First-principles data

PBE0-D3(BJ)//ωB97X-D3(BJ) gives the gas-phase adduct of Ga(CH3O)(CH3)2 with CH3OH preceding protonolysis to Ga(CH3O)2(CH3) and CH4 (singlet state) (remark: not checked against measurements) an enthalpy at 298 K relative to the separated reactants of -57.7 kJ/mol.
binary-encounter-Bethe (BEB) theory on G0W0 levels//ωB97X-D3(BJ) gives gaseous In(tBu)3 (name: tris(tert-butyl)indium) (remark: not checked against measurements) an electron energy at the peak of the ionization cross section of 72 eV.
r2SCAN gives N diffusing interstitially in hafnium diboride [P6/mmm] (highest TS for 2D diffusion in the (001) plane, N coordination: 1 B) (remark: rough, from a coarse k-mesh) a relaxation volume of 11.5 Å³.
rev-vdW-DF2 gives the reaction CH3CHCH* → CH2CHCH* + H* on Al-terminated NiAl(100) (remark: this method missed its lab check) an activation barrier from the adsorbed reactant of 0.98 eV.
ωB97X-D3(BJ) gives gaseous VEt3(OH)⁺ (singlet, cation of: triethyl(hydroxo)vanadium) a zero-point energy of 5.647 eV.
LAK with a full core hole on r²SCAN geometries gives an O atom (neighbours Ga at 1.86 Å (which has 3 O), In at 2.12 Å (5 O), In at 2.19 Å (5 O); 3.13 Å from the defect) at an O vacancy (charge 0; the missing O was bonded to 1 In, 1 Ga and 2 Zn; nearest metals Ga at 1.5 Å, In at 1.9 Å, Zn at 2.4 Å, Zn at 2.5 Å and Zn at 3.6 Å) in low-density amorphous InGaZnO4 (5.24 g/cm³) (broadened by 1 eV, energy scale aligned to the experimental peak of ZnO) (remark: such values missed their lab check; a learned potential made the glass) an onset of the O K-edge absorption (where the cross-section reaches 0.25 Mb) of 531.06 eV, a centroid of the O K-edge absorption (over 528 to 548 eV) of 538.12 eV, a peak energy of the O K-edge absorption (1st of 3 peaks) of 533.8 eV, a peak energy of the O K-edge absorption (2nd of 3 peaks) of 535.9 eV and a peak energy of the O K-edge absorption (3rd of 3 peaks) of 541.1 eV.
RPBE-D3//r²SCAN+rVV10 gives SiH2Cl2 adsorbed on bare β-Si3N4(10-10) (coverage 0.76 per nm², intact) (remark: not checked against measurements; at best metastable, as a reacted form is lower in r2SCAN+rVV10) an adsorption energy (negative if bound) of -0.95 eV.
PBEsol on rescaled r²SCAN geometries gives a freestanding 1.88-nm-thick (001)-oriented thin film of iridium monosilicide [Pnma] (24 atomic layers, Si termination top and bottom, bulk-truncated d_12(Si–Ir) = 0.89 Å) (remark: not checked against measurements) an excess energy over the bulk crystal (0 K) of 0.231 eV/atom and an excess energy per nominal surface area (0 K) of 2.48 J/m².
HSE06 predicts that the (Al_Ga–Be_Ga) defect complex in monoclinic gallium oxide (charge 0, spin 1/2, on the Ga site with 4 O at a mean 1.84 Å and the Ga site with 6 O at a mean 2.00 Å, about C1 symmetry, nucleus: Ga with 6 O at 1.92 to 2.08 Å, 2.08 Å from the atom with the most spin, the lower in isotropic coupling's size of 2 such) has a quadrupole coupling eQVzz/h of ⁶⁹Ga of 20.2 MHz, a field-gradient asymmetry η of 0.20, a net spin on the atom (in its Voronoi cell) of -0.007 electrons, a net s spin on the atom (in its PAW sphere) of -0.003 electrons and a net p spin on the atom (in its PAW sphere) of -0.006 electrons.
RPBE on r²SCAN+rVV10 geometries predicts that isolated Sc atom on substrate-free 1T-ZrS2 single layer with a cross-layer S vacancy pair on nearest-neighbour top and bottom sites (remark: the same calculation in r2SCAN+rVV10 missed its lab check; includes a lasting relaxation of the sheet; the empty opening is metastable; a lower state that displaces an atom of the sheet isn't counted) has a binding energy (at its deepest site, against the free atom, positive if bound) of 4.42 eV and an energy relative to an adatom on the pristine sheet (at its deepest site) of -0.01 eV.
HSE06 on r²SCAN geometries gives a Zn atom (bonded to 4 O; 3.96 Å from the defect) at interstitial H (charge -1; as H on metal; nearest metals Zn at 1.6 Å, Zn at 1.7 Å, Zn at 2.5 Å, Zn at 3.0 Å and Ga at 3.0 Å) in amorphous Ga-Zn oxide (Ga:Zn = 1:5) (remark: such values missed their lab check; a learned potential made the glass; usually not the lowest form at this charge; includes a lasting rearrangement of the glass) a quadrupole coupling C_Q of ⁶⁷Zn of 37.2 MHz.
HSE06 ΔSCF on r²SCAN+rVV10 geometries gives a C atom (bonded to H and 2 C; 3.2 Å above the adsorbate-free surface's top heavy atom) of intact adsorbed pyridine on Al2O3(1-102) (α phase, hydroxylated, terminal OH: 4.1 nm⁻², bridging OH: 4.1 nm⁻²) (coverage 0.82 × 10¹⁴ cm⁻²) (remark: not checked against measurements) a core-level C 1s binding-energy shift (relative to C bonded to H and 2 C in gaseous pyridine, 1.39 and 1.39 Å from its heavy neighbours) of -0.34 eV.
a collision-limit estimate on ωB97M(2)//PBE0-D3(BJ) gives the gas-phase reaction GaMe2(CF3) → GaMe2 + CF3 (remark: not checked against measurements) a log10 of an upper bound on the high-pressure rate constant in s⁻¹ (200 °C) of -17.3, a log10 of an upper bound on the high-pressure rate constant in s⁻¹ (300 °C) of -11.1 and a log10 of an upper bound on the high-pressure rate constant in s⁻¹ (400 °C) of -6.7.
r²SCAN ΔSCF predicts that an O atom (of a hydroxyl; neighbours Zn at 1.99 Å (which has 4 O), Ga at 2.04 Å (5 O), Zn at 2.17 Å (4 O); H at 0.983 Å; 0.98 Å from the defect) at an O vacancy holding two H (charge +2; as one H on metal and a hydroxyl; the missing O was bonded to 1 In, 1 Ga and 1 Zn; nearest metals Ga at 2.1 Å, Zn at 2.2 Å, In at 2.7 Å, Ga at 2.8 Å and Zn at 3.1 Å) in a-In–Ga–Zn–O with cation ratio In:Ga:Zn = 1:4:1 (remark: a learned potential made the glass; without the cell's charged background, about 0.2 eV higher per unit of positive charge) has a core-level O 1s binding-energy shift (relative to its element's mean in the defect-free film) of 1.76 eV.
PBEsol predicts that the band of the Hf-N stretch of N bonded to two C and Hf (mixed with the rock of CH3 bonded to N; the higher in wavenumber of 2 such; one mode per cell) at the reacting site after the step Hf(NMe2)4 → Hf(NMe2)3* + NMe2* on Ru(0001) with a (2×2) O adlayer at quarter-monolayer coverage in hcp hollows (in-plane cell area of 1.0 nm²) (remark: the product may have lower forms) has a mean length of the stretching bonds of 2.056 Å.
PBEsol on HSE06 geometries predicts that a Re_Al center in wurtzite aluminum nitride [P63mc] (charge -1, spin 5/2, about C3v symmetry, nucleus: Al with 4 N at 1.88 to 1.90 Å, 5.3 Å from the atom with the most spin, mean of 6 alike) (remark: the isotropic part lacks core polarization) has an isotropic ²⁷Al hyperfine coupling a of 1.93 MHz and an axial ²⁷Al hyperfine coupling b (A∥ = a + 2b) of 0.19 MHz.